Simulation summary

Calculations on orthorhombic Cs2Li3GaO4 (#72) with DFT-PBE yield a calculated density of 4.52 g/cm³, a signed distance to the hull of all other phases (positive above) of -17 meV atom⁻¹ and an E_coh per atom of 3.87 eV per atom.

Calculations on K2CuNbSe4 (Fddd) with DFT-HSE06 yield a calculated minimum vertical gap between the valence and conduction bands of 2.22 eV.